Simulation summary

compound & symmetry & case & method & calculated direct band gap [eV] \\
\hline
In2Al2P3Sb & R3m & -1% biaxial strain in the (11-20) plane & GW (G₀W₀@r2SCAN) & 1.351 \\